Simulation summary

The (110) surface of CoNi2Sn4 (C2/m) (11.3 Å film) was studied in r2SCAN+rVV10, where its electronic DOS in a window of about ±0.2 eV centered on the Fermi energy equals 0.607 states/eV per atom.